Relaxed structures from a DFT study of the etch step (*Ge)SiCl3 + *Ge-Cl → *Ge + *Ge + SiCl4(g) (SiCl4 leaving, with a neighbour's Cl; once the site has reacted with 2 Cl2) on Si0.5Ge0.5(100)-(2×1), with one Cl on each dimer atom

They can include metastable forms, forms that only their symmetry keeps from distorting, and reference structures, such as a clean host or a free molecule. Many lattices were held, and may come from another functional. Learned potentials proposed many of the starting structures, and made any amorphous part.

A slab (12 Cl, 28 Ge, 16 H and 28 Si atoms), relaxed in r2SCAN+rVV10 with the first 32 atoms held:
84
Lattice="11.0667 0 0 0 11.0667 0 0 0 30" pbc="T T F"
H 3.596 0.844 6.008
H 9.13 0.837 6.005
H 4.705 1.918 6.013
H 10.255 1.961 6.027
H 0.814 3.578 6.035
H 6.37 3.603 6.013
H 1.926 4.693 6.019
H 7.489 4.716 6.039
H 9.122 6.337 6.039
H 3.593 6.367 6
H 4.722 7.495 6.027
H 10.248 7.492 6.04
H 0.82 9.111 6.042
H 6.348 9.117 6.04
H 1.931 10.231 6.012
H 7.464 10.232 6.009
Ge 2.767 0 6.954
Ge 8.3 0 6.954
Si 0 2.767 6.954
Ge 5.533 2.767 6.954
Ge 2.767 5.533 6.954
Si 8.3 5.533 6.954
Si 0 8.3 6.954
Si 5.533 8.3 6.954
Si 1.383 1.383 8.337
Ge 6.917 1.383 8.337
Si 4.15 4.15 8.337
Ge 9.683 4.15 8.337
Si 1.383 6.917 8.337
Si 6.917 6.917 8.337
Ge 4.15 9.683 8.337
Ge 9.683 9.683 8.337
Si 2.69 2.812 9.666
Si 0.037 5.51 9.705
Ge 5.605 5.501 9.708
Ge 2.743 8.301 9.732
Si 8.256 8.286 9.689
Si 5.533 11.047 9.709
Ge 11.065 0.046 9.794
Ge 8.337 2.766 9.782
Ge 4.059 1.363 10.963
Ge 9.609 6.837 11.019
Si 1.319 4.116 11.139
Si 6.986 4.158 11.14
Ge 4.257 6.965 11.094
Si 1.364 9.658 11.124
Ge 6.919 9.676 11.146
Si 9.742 1.492 11.234
Ge 5.52 2.721 12.319
Si 2.712 0.002 12.405
Ge 2.848 5.502 12.367
Ge 10.961 8.24 12.433
Ge 8.329 0.08 12.539
Si 8.33 5.511 12.555
Si 5.55 8.322 12.622
Si 11.043 2.842 12.724
Ge 4.211 4.112 13.805
Ge 1.573 7.003 13.753
Si 4.118 9.8 13.814
Si 9.763 9.765 13.829
Si 1.399 1.325 13.896
Ge 6.765 1.367 13.905
Si 6.918 6.828 13.894
Ge 9.606 4.241 14.251
Si 4.93 0.46 15.138
Ge 3.279 2.25 15.063
Si 5.914 5.087 15.139
Ge 8.426 8.282 15.09
Ge 2.303 8.91 15.063
Si 0.5 10.577 15.108
Ge 7.537 3.24 15.194
Cl 1.507 5.331 15.271
Cl 10.269 7.468 16.028
Si 10.308 4.805 16.639
Cl 7.433 9.145 16.775
Cl 10.67 2.781 16.859
Cl 5.177 5.69 16.944
Cl 7.403 2.264 17.14
Cl 2.955 2.804 17.128
Cl 2.698 8.27 17.082
Cl 0.035 10.763 17.09
Cl 4.917 11.03 17.119
Cl 8.444 5.282 17.434
Cl 0.424 5.523 18.177

A slab (12 Cl, 28 Ge, 16 H and 28 Si atoms), relaxed in r2SCAN+rVV10 with the first 32 atoms held:
84
Lattice="11.0667 0 0 0 11.0667 0 0 0 30" pbc="T T F"
H 3.596 0.844 6.008
H 9.13 0.837 6.005
H 4.705 1.918 6.013
H 10.255 1.961 6.027
H 0.814 3.578 6.035
H 6.37 3.603 6.013
H 1.926 4.693 6.019
H 7.489 4.716 6.039
H 9.122 6.337 6.039
H 3.593 6.367 6
H 4.722 7.495 6.027
H 10.248 7.492 6.04
H 0.82 9.111 6.042
H 6.348 9.117 6.04
H 1.931 10.231 6.012
H 7.464 10.232 6.009
Ge 2.767 0 6.954
Ge 8.3 0 6.954
Si 0 2.767 6.954
Ge 5.533 2.767 6.954
Ge 2.767 5.533 6.954
Si 8.3 5.533 6.954
Si 0 8.3 6.954
Si 5.533 8.3 6.954
Si 1.383 1.383 8.337
Ge 6.917 1.383 8.337
Si 4.15 4.15 8.337
Ge 9.683 4.15 8.337
Si 1.383 6.917 8.337
Si 6.917 6.917 8.337
Ge 4.15 9.683 8.337
Ge 9.683 9.683 8.337
Si 2.751 2.779 9.661
Si 0.063 5.502 9.693
Ge 5.543 5.531 9.75
Ge 2.742 8.286 9.735
Si 8.233 8.324 9.666
Si 5.541 11.053 9.717
Ge 0.002 0.036 9.787
Ge 8.323 2.757 9.78
Ge 9.645 6.915 10.921
Ge 4.128 1.372 11.034
Si 1.404 4.092 11.087
Si 6.971 4.172 11.115
Si 1.398 9.672 11.106
Si 9.698 1.431 11.221
Ge 4.137 6.944 11.217
Ge 6.887 9.682 11.168
Ge 5.576 2.768 12.423
Si 8.361 5.579 12.392
Ge 11.022 8.242 12.386
Si 2.775 11.018 12.421
Si 0.051 2.785 12.546
Ge 8.305 0.043 12.619
Ge 2.709 5.481 12.583
Si 5.498 8.334 12.643
Si 1.408 1.276 13.809
Si 6.946 6.851 13.792
Si 9.773 9.669 13.834
Ge 4.244 4.137 13.94
Ge 9.978 4.513 13.861
Ge 0.978 6.615 13.919
Si 4.042 9.711 13.95
Ge 6.886 1.474 14.049
Ge 3.202 2.248 15.065
Ge 7.982 3.499 15.146
Si 6.096 5.128 15.135
Ge 8.426 8.183 15.109
Ge 2.075 8.663 15.106
Si 0.458 10.571 15.079
Si 4.925 0.511 15.231
Cl 9.625 6.953 16.446
Cl 7.223 9.354 16.464
Cl 10.978 0.017 16.985
Cl 2.504 2.838 17.035
Cl 5.655 5.718 17.045
Cl 8.38 3.001 17.211
Cl 2.651 8.361 17.177
Cl 5.036 0.33 17.271
Cl 0.937 5.628 18.685
Cl 10.867 2.762 19.867
Cl 8.966 5.474 19.961
Si 10.854 4.769 20.11
Cl 0.537 5.225 21.93

A slab (8 Cl, 28 Ge, 16 H and 27 Si atoms), relaxed in r2SCAN+rVV10 with the first 32 atoms held:
79
Lattice="11.0667 0 0 0 11.0667 0 0 0 30" pbc="T T F"
H 3.596 0.844 6.008
H 9.13 0.837 6.005
H 4.705 1.918 6.013
H 10.255 1.961 6.027
H 0.814 3.578 6.035
H 6.37 3.603 6.013
H 1.926 4.693 6.019
H 7.489 4.716 6.039
H 9.122 6.337 6.039
H 3.593 6.367 6
H 4.722 7.495 6.027
H 10.248 7.492 6.04
H 0.82 9.111 6.042
H 6.348 9.117 6.04
H 1.931 10.231 6.012
H 7.464 10.232 6.009
Ge 2.767 0 6.954
Ge 8.3 0 6.954
Si 0 2.767 6.954
Ge 5.533 2.767 6.954
Ge 2.767 5.533 6.954
Si 8.3 5.533 6.954
Si 0 8.3 6.954
Si 5.533 8.3 6.954
Si 1.383 1.383 8.337
Ge 6.917 1.383 8.337
Si 4.15 4.15 8.337
Ge 9.683 4.15 8.337
Si 1.383 6.917 8.337
Si 6.917 6.917 8.337
Ge 4.15 9.683 8.337
Ge 9.683 9.683 8.337
Si 2.75 2.779 9.661
Si 0.062 5.502 9.692
Ge 5.544 5.532 9.748
Ge 2.741 8.288 9.733
Si 8.233 8.323 9.666
Si 5.541 11.053 9.717
Ge 0 0.038 9.787
Ge 8.322 2.757 9.78
Ge 9.644 6.914 10.921
Ge 4.128 1.371 11.033
Si 1.401 4.091 11.086
Si 6.968 4.17 11.113
Si 1.396 9.675 11.103
Si 9.693 1.43 11.223
Ge 4.138 6.945 11.214
Ge 6.887 9.682 11.17
Ge 5.574 2.767 12.423
Si 8.356 5.577 12.389
Ge 11.023 8.242 12.38
Si 2.773 11.019 12.421
Si 0.046 2.783 12.546
Ge 8.303 0.041 12.626
Ge 2.707 5.485 12.575
Si 5.495 8.335 12.644
Si 1.405 1.277 13.809
Si 6.943 6.851 13.788
Si 9.777 9.665 13.832
Ge 4.237 4.137 13.933
Ge 9.964 4.504 13.861
Ge 0.98 6.62 13.915
Si 4.036 9.711 13.952
Ge 6.878 1.472 14.054
Ge 3.196 2.254 15.069
Si 6.085 5.13 15.129
Ge 8.427 8.178 15.106
Ge 2.071 8.66 15.105
Si 0.459 10.569 15.077
Si 4.915 0.511 15.234
Ge 7.968 3.497 15.156
Cl 7.218 9.368 16.441
Cl 9.61 6.948 16.459
Cl 10.982 0.012 16.983
Cl 2.501 2.869 17.034
Cl 5.635 5.726 17.033
Cl 8.36 3.014 17.227
Cl 2.622 8.312 17.174
Cl 5.02 0.324 17.273
